DFT results

Compound; Symmetry; Theory; Calculated energy band gap [eV]
C4H20B4Cl2N2O6; P-1; GW (G₀W₀@r2SCAN); 7.18